{"formula": "rock-salt MgSe", "sg": "Fm-3m", "xc": "a calculation of effective masses (r²SCAN on HSE06's structure, without spin-orbit coupling)", "r2SCAN-calculated average mh* [m₀]": 0.83, "electron DOS mass [m₀]": 0.66, "electron effective mass in the lightest direction [m₀]": 0.31, "electron effective mass in the heaviest direction [m₀]": 0.31, "energy separation to the next conduction band at the CBM [eV]": 2.06, "density of states effective mass of holes mdh [m₀]": 3.61}
{"formula": "YCuSe2", "sg": "P3m1, trigonal", "xc": "a calculation of effective masses (r²SCAN on HSE06's structure, without spin-orbit coupling)", "r2SCAN-calculated average mh* [m₀]": 0.70, "electron DOS mass [m₀]": 2.33, "electron effective mass in the lightest direction [m₀]": 0.60, "electron effective mass in the heaviest direction [m₀]": 2.64, "energy separation to the next conduction band at the CBM [eV]": 2.01, "density of states effective mass of holes mdh [m₀]": 1.18}
{"formula": "Sr2H2S3", "sg": "P-3m1, trigonal", "xc": "a calculation of effective masses (r²SCAN on HSE06+D3's structure, without spin-orbit coupling)", "r2SCAN-calculated average mh* [m₀]": 1.35, "electron DOS mass [m₀]": 1.23, "electron effective mass in the lightest direction [m₀]": 0.49, "electron effective mass in the heaviest direction [m₀]": 0.56, "energy separation to the next conduction band at the CBM [eV]": 2.58, "density of states effective mass of holes mdh [m₀]": 2.18}
{"formula": "ScGa2N3", "sg": "Cmc21, orthorhombic", "xc": "a calculation of effective masses (r²SCAN on HSE06's structure, without spin-orbit coupling)", "r2SCAN-calculated average mh* [m₀]": 4.24, "electron DOS mass [m₀]": 0.61, "electron effective mass in the lightest direction [m₀]": 0.45, "electron effective mass in the heaviest direction [m₀]": 1.07, "energy separation to the next conduction band at the CBM [eV]": 0.24, "density of states effective mass of holes mdh [m₀]": 6.51}
{"formula": "Ba2ZnMoO6", "sg": "Fm-3m, cubic", "xc": "a calculation of effective masses (r²SCAN on HSE06's structure, without spin-orbit coupling)", "r2SCAN-calculated average mh* [m₀]": 1.04, "electron DOS mass [m₀]": 3.38, "electron effective mass in the lightest direction [m₀]": 1.59, "electron effective mass in the heaviest direction [m₀]": 1.59, "energy separation to the next conduction band at the CBM [eV]": 0.90, "density of states effective mass of holes mdh [m₀]": 9.64}
{"formula": "InGaAl2N4", "sg": "Pm, monoclinic", "xc": "a calculation of effective masses (r²SCAN on HSE06's structure, without spin-orbit coupling)", "r2SCAN-calculated average mh* [m₀]": 1.10, "electron DOS mass [m₀]": 0.23, "electron effective mass in the lightest direction [m₀]": 0.23, "electron effective mass in the heaviest direction [m₀]": 0.25, "energy separation to the next conduction band at the CBM [eV]": 2.34, "density of states effective mass of holes mdh [m₀]": 1.74}
{"formula": "scheelite-type PbWO4", "sg": "I41/a", "xc": "a calculation of effective masses (r²SCAN on HSE06's structure, without spin-orbit coupling)", "r2SCAN-calculated average mh* [m₀]": 1.73, "electron DOS mass [m₀]": 4.24, "electron effective mass in the lightest direction [m₀]": 0.77, "electron effective mass in the heaviest direction [m₀]": 13.36, "energy separation to the next conduction band at the CBM [eV]": 0.57, "density of states effective mass of holes mdh [m₀]": 5.07}
{"formula": "LiGaN", "sg": "P-3m1, trigonal", "xc": "a calculation of effective masses (r²SCAN on HSE06's structure, without spin-orbit coupling)", "r2SCAN-calculated average mh* [m₀]": 0.59, "electron DOS mass [m₀]": 0.93, "electron effective mass in the lightest direction [m₀]": 0.37, "electron effective mass in the heaviest direction [m₀]": 0.45, "energy separation to the next conduction band at the CBM [eV]": 3.44, "density of states effective mass of holes mdh [m₀]": 2.47}
{"formula": "TlHS", "sg": "P21/m, monoclinic", "xc": "a calculation of effective masses (r²SCAN on HSE06's structure, without spin-orbit coupling)", "r2SCAN-calculated average mh* [m₀]": 0.55, "electron DOS mass [m₀]": 0.74, "electron effective mass in the lightest direction [m₀]": 0.30, "electron effective mass in the heaviest direction [m₀]": 0.66, "energy separation to the next conduction band at the CBM [eV]": 0.65, "density of states effective mass of holes mdh [m₀]": 0.93}
{"formula": "Rb2Pb2O3", "sg": "R32, rhombohedral", "xc": "a calculation of effective masses (r²SCAN on HSE06's structure, without spin-orbit coupling)", "r2SCAN-calculated average mh* [m₀]": 0.42, "electron DOS mass [m₀]": 0.81, "electron effective mass in the lightest direction [m₀]": 0.53, "electron effective mass in the heaviest direction [m₀]": 0.85, "energy separation to the next conduction band at the CBM [eV]": 0.11, "density of states effective mass of holes mdh [m₀]": 0.40}
{"formula": "Mg2Al2Se5", "sg": "P-3m1, trigonal", "xc": "a calculation of effective masses (r²SCAN on HSE06's structure, without spin-orbit coupling)", "r2SCAN-calculated average mh* [m₀]": 1.84, "electron DOS mass [m₀]": 0.25, "electron effective mass in the lightest direction [m₀]": 0.19, "electron effective mass in the heaviest direction [m₀]": 0.48, "energy separation to the next conduction band at the CBM [eV]": 0.37, "density of states effective mass of holes mdh [m₀]": 4.21}
{"formula": "Rb2HgO2", "sg": "I4/mmm, tetragonal", "xc": "a calculation of effective masses (r²SCAN on HSE06's structure, without spin-orbit coupling)", "r2SCAN-calculated average mh* [m₀]": 3.87, "electron DOS mass [m₀]": 3.13, "electron effective mass in the lightest direction [m₀]": 1.01, "electron effective mass in the heaviest direction [m₀]": 1.27, "energy separation to the next conduction band at the CBM [eV]": 2.73, "density of states effective mass of holes mdh [m₀]": 7.11}